Simulation summary

| Compound | Symmetry | Case | Functional | Remark | Result |
|---|---|---|---|---|---|
| orthorhombic HfPtSi | Pnma | Cu substitutional on Si, 1 in 8 | HSE | - | calculated E_gap (HOMO-LUMO) 0.000 eV |
| monoclinic GeSi7 | P2/c | neutral Si vacancy (site 4 of 4), 32-atom cell | DFT-LDA | - | calculated E_gap (HOMO-LUMO) 0.000 eV |
| Pb3CdSSe3 | P1 | Ga substituting for Cd, 1 in 4 | HSE | - | calculated E_gap (HOMO-LUMO) 0.000 eV |
| antiperovskite Ti3InN | - | Ca substitutional on In, 1 in 8 | r2SCAN+D3(BJ)-ATM | - | calculated E_gap (HOMO-LUMO) 0.000 eV |
| GaAl7As8 | Amm2 | neutral As-on-Al antisite (site 1 of 4), 64-atom cell | DD-r2SCANH | - | calculated E_gap (HOMO-LUMO) 1.137 eV |
| monoclinic Al2NP | Cm | Ge substitutional on P (site 1 of 2), 1 in 8 | r²SCAN | - | calculated E_gap (HOMO-LUMO) 0.000 eV |
| NaAg2AlF6 | R-3 | neutral Li interstitial, 30-atom cell | r²SCAN | - | calculated E_gap (HOMO-LUMO) 0.000 eV |
| C40 chromium disilicide | P6222 | Ta substitutional on Cr, 1 in 9 | r²SCAN | - | calculated E_gap (HOMO-LUMO) 0.000 eV |
| ramsdellite-type titanium dioxide | - | Au substitutional on Ti, 1 in 8 | r2SCAN+rVV10 | - | calculated E_gap (HOMO-LUMO) 0.491 eV |
| monoclinic Sr2ScRuO6 | C2/m | neutral Sc antisite on the Sr site, 30-atom cell | HSE | not the ground state | calculated E_gap (HOMO-LUMO) 0.000 eV; net magnetic moment of the simulation cell (spin only) 8 μB; maximum site-projected spin moment 1.775 μB |
| Li2Ag2TiS4 | I-42m | V substituting for Ti, 1 in 4 | vdW-DF-C09 | - | calculated E_gap (HOMO-LUMO) 0.000 eV |
| trigonal Zn4S2SeTe | P3m1 | neutral S vacancy (site 1 of 2), 32-atom cell | M06-2X | - | calculated E_gap (HOMO-LUMO) 3.042 eV |
| GeSi3 | Pm | Bi substituting for Ge (next to 3 Ge and 1 Si), 1 in 8 | MS2 | - | calculated E_gap (HOMO-LUMO) 0.000 eV |
| trigonal RbKSn2Bi2 | P3m1 | Te substitutional on Bi (site 2 of 2), 1 in 8 | HSE | - | calculated E_gap (HOMO-LUMO) 0.000 eV |
| triclinic CuZn2P2O8 | P-1 | Hg substitutional on Zn, 1 in 4 | HSE | - | calculated E_gap (HOMO-LUMO) 3.633 eV; net magnetic moment of the simulation cell (spin only) 2 μB; maximum site-projected spin moment 0.779 μB |
| MgPbSn2Te4 | P2/m | - | GW (G0W0 from r2SCAN) | - | calculated E_gap (HOMO-LUMO) 0.130 eV |
| trigonal GaAlPSb | P3m1 | neutral P vacancy (site 2 of 3), 48-atom cell | r2SCAN+D3(BJ) | - | calculated E_gap (HOMO-LUMO) 0.000 eV |
| trigonal K2Hg2AsSb | P3m1 | neutral K interstitial, 24-atom cell | HSE | - | calculated E_gap (HOMO-LUMO) 0.000 eV |
| Ge7S2Se4Te | R3m | As substituting for Te, 1 in 4 | HSE | - | calculated E_gap (HOMO-LUMO) 0.000 eV |
| tetragonal AgIn2PSe2 | I-4m2 | - | DFT-LDA | - | calculated E_gap (HOMO-LUMO) 0.000 eV |
| cubic gallium nitride | - | Zr substitutional on Ga, 1 in 16 | HSE | - | calculated E_gap (HOMO-LUMO) 0.000 eV |
| hexagonal Ga3N2As | P63mc | Mg substitutional on Ga (next to 4 N), 1 in 24 | DFT-LDA | - | calculated E_gap (HOMO-LUMO) 0.000 eV |
| RuAl2 | I4/mmm | Ge substituting for Al, 1 in 32 | GGA-PBEsol | - | calculated E_gap (HOMO-LUMO) 0.000 eV |
| B-niobium(V) oxide | C2/c | Ca substitutional on Nb, 1 in 8 | r2SCAN50 | - | calculated E_gap (HOMO-LUMO) 5.880 eV; net magnetic moment of the simulation cell (spin only) 3 μB; maximum site-projected spin moment 0.970 μB |
| SiGe | Imm2 | neutral Si vacancy (site 5 of 5), 32-atom cell | DFT-LDA | - | calculated E_gap (HOMO-LUMO) 0.000 eV |
| hexagonal tungsten disilicide | P6222 | Ir substitutional on W, 1 in 9 | HSE | - | calculated E_gap (HOMO-LUMO) 0.000 eV |
| trigonal Ga6Al2AsSb7 | P3m1 | - | HSE12s | - | calculated E_gap (HOMO-LUMO) 0.000 eV |
| Na2CaP2O7 | P-1 | neutral P vacancy (site 1 of 2), 48-atom cell | HSE | - | calculated E_gap (HOMO-LUMO) 2.785 eV; net magnetic moment of the simulation cell (spin only) 5 μB; maximum site-projected spin moment 1.487 μB |
| rhombohedral In4Al3As4Sb3 | R3m | - | DFT-LDA | - | calculated E_gap (HOMO-LUMO) 0.000 eV |
| monoclinic Pb2SnS2Se | Pm | P substitutional on S (site 4 of 4), 1 in 8 | GGA-PBEsol | - | calculated E_gap (HOMO-LUMO) 0.000 eV |
| wolframite-type GaTaO4 | P2/c | Ni substituting for Ga, 12.5% Ni | GGA-PBEsol | - | calculated E_gap (HOMO-LUMO) 0.293 eV |
| rhombohedral InGa3PSb3 | R3m | Ge substitutional on Ga, 1 in 12 | HSE | - | calculated E_gap (HOMO-LUMO) 0.000 eV |